{"compound": "BiPdPt3Sb7", "space_group": "R3, No. 146", "method": "MACE-MPA-0 (machine-learned potential)", "transverse wave speed cT in a polycrystalline solid [km/s]": 1.974, "elastic Debye temperature θD [K]": 227.8}
{"compound": "SnSi2S5O", "space_group": "P1, No. 1", "method": "MACE-MPA-0 (machine-learned potential)", "transverse wave speed cT in a polycrystalline solid [km/s]": 2.390, "elastic Debye temperature θD [K]": 277.5}
{"compound": "RhRu3", "space_group": "Imm2, No. 44", "method": "PET-OMat-S (machine-learned potential)", "transverse wave speed cT in a polycrystalline solid [km/s]": 3.602, "elastic Debye temperature θD [K]": 497.0}
{"compound": "Ru3AlSc2", "space_group": "P-3m1, No. 164", "method": "PET-MAD-S 1.6 (machine-learned potential)", "transverse wave speed cT in a polycrystalline solid [km/s]": 2.912, "elastic Debye temperature θD [K]": 390.6}
{"compound": "ZnCd4HgS6", "space_group": "Pm", "method": "Stillinger-Weber (force field)", "transverse wave speed cT in a polycrystalline solid [km/s]": 2.575, "elastic Debye temperature θD [K]": 295.8}
{"compound": "AlCoRu", "space_group": "I4mm, No. 107", "method": "PBEsol", "transverse wave speed cT in a polycrystalline solid [km/s]": 3.544, "elastic Debye temperature θD [K]": 509.1}
{"compound": "Cd2AlGa3Se8", "space_group": "C2", "method": "PET-OMat-S+D3(BJ) (machine-learned potential)", "transverse wave speed cT in a polycrystalline solid [km/s]": 2.002, "elastic Debye temperature θD [K]": 225.5}
{"compound": "ordered Al0.25In0.75N", "space_group": "P-43m, No. 215", "method": "PET-OMat-S+D3(BJ) (machine-learned potential)", "transverse wave speed cT in a polycrystalline solid [km/s]": 3.333, "elastic Debye temperature θD [K]": 456.9}
{"compound": "Ba4F4ICl3", "space_group": "I4mm, No. 107", "method": "SevenNet-l3i5 (machine-learned potential)", "transverse wave speed cT in a polycrystalline solid [km/s]": 1.631, "elastic Debye temperature θD [K]": 183.2}
{"compound": "Hg7RbK", "space_group": "P3m1, No. 156", "method": "MACE-MPA-0 (machine-learned potential)", "transverse wave speed cT in a polycrystalline solid [km/s]": 0.618, "elastic Debye temperature θD [K]": 64.29}
{"compound": "Cd12S10TeSe", "space_group": "P1, No. 1", "method": "Stillinger-Weber (force field)", "transverse wave speed cT in a polycrystalline solid [km/s]": 2.741, "elastic Debye temperature θD [K]": 306.2}
{"compound": "Zn2Cs2B2As3PO16", "space_group": "P1, No. 1", "method": "MACE-MPA-0 (machine-learned potential)", "transverse wave speed cT in a polycrystalline solid [km/s]": 1.931, "elastic Debye temperature θD [K]": 252.3}
{"compound": "ordered Cs0.75Rb0.25Au", "space_group": "Im-3m, No. 229", "method": "LDA", "transverse wave speed cT in a polycrystalline solid [km/s]": 1.068, "elastic Debye temperature θD [K]": 111.3}
{"compound": "Zn2MgCdTe4", "space_group": "Pm, No. 6", "method": "PET-OMAD-S (machine-learned potential)", "transverse wave speed cT in a polycrystalline solid [km/s]": 1.766, "elastic Debye temperature θD [K]": 187.9}
{"compound": "ordered Si0.875Ge0.125", "space_group": "P-43m, No. 215", "method": "PBEsol", "transverse wave speed cT in a polycrystalline solid [km/s]": 4.684, "elastic Debye temperature θD [K]": 565.5}
{"compound": "ordered Li2Se0.25S0.75", "space_group": "Pm-3m, No. 221", "method": "MACE-MPA-0 (machine-learned potential)", "transverse wave speed cT in a polycrystalline solid [km/s]": 3.916, "elastic Debye temperature θD [K]": 505.7}
{"compound": "TaTiGe2", "space_group": "Amm2, No. 38", "method": "PBEsol", "transverse wave speed cT in a polycrystalline solid [km/s]": 2.237, "elastic Debye temperature θD [K]": 296.8}
{"compound": "GaAlAsP", "space_group": "I212121", "method": "GFN1-xTB (tight binding)", "transverse wave speed cT in a polycrystalline solid [km/s]": 2.993, "elastic Debye temperature θD [K]": 353.2}
{"compound": "ordered HgTe0.75Se0.25", "space_group": "P-43m, No. 215", "method": "PET-MAD-S 1.6+D3(BJ) (machine-learned potential)", "transverse wave speed cT in a polycrystalline solid [km/s]": 1.184, "elastic Debye temperature θD [K]": 123.5}
{"compound": "ZrHfCa2S6", "space_group": "Pmc21, No. 26", "method": "MACE-MPA-0 (machine-learned potential)", "transverse wave speed cT in a polycrystalline solid [km/s]": 2.505, "elastic Debye temperature θD [K]": 297.4}
{"compound": "Sr4H7F", "space_group": "P-43m, No. 215", "method": "PET-MAD-S 1.6 (machine-learned potential)", "transverse wave speed cT in a polycrystalline solid [km/s]": 3.175, "elastic Debye temperature θD [K]": 409.6}
{"compound": "In2Na10Se3S5", "space_group": "P1, No. 1", "method": "MACE-MPA-0 (machine-learned potential)", "transverse wave speed cT in a polycrystalline solid [km/s]": 1.900, "elastic Debye temperature θD [K]": 215.2}
{"compound": "NaAg3Ta2Sb2O12", "space_group": "R3", "method": "SevenNet-0 (machine-learned potential)", "transverse wave speed cT in a polycrystalline solid [km/s]": 3.067, "elastic Debye temperature θD [K]": 442.1}
{"compound": "Cd6SeS2Te3", "space_group": "P31m, No. 157", "method": "PBEsol", "transverse wave speed cT in a polycrystalline solid [km/s]": 1.594, "elastic Debye temperature θD [K]": 172.4}